{"formula": "rutile germanium dioxide", "sg": "P4_2/mnm", "case": "under biaxial strain of +2.25% in the (110) plane", "xc": "rigid-ion Morse (force field)", "E_strain [meV per atom]": 17.69, "average of the two in-plane principal stresses (tension taken as positive) [GPa]": 12.86}
{"formula": "AlIn2P2As", "sg": "Imm2", "case": "-3% [010] uniaxial strain, lateral dimensions fixed", "xc": "MACE-MPA-0 (machine-learned potential)", "E_strain [meV per atom]": 9.117, "longitudinal stress in uniaxial tension (+) or compression (−) [GPa]": -3.912}